Calculated properties

1. KMo3Si2O9 in Ama2: r²SCAN enthalpy of formation -2.3 eV/atom
2. LiBC₇ in Pnma: r²SCAN enthalpy of formation -0.1 eV/atom
3. MoCrRh₅Pt in Amm2: r2SCAN+Gutzwiller quasiparticle mass renormalisation m*/m_DFT within the Gutzwiller approximation (GA) 1.10, Gutzwiller rms local moment √⟨m_z²⟩ at the most magnetic site 1.91 μ_B
4. MnIr₃ in P6₃/mmc: r²SCAN enthalpy of formation -0.2 eV/atom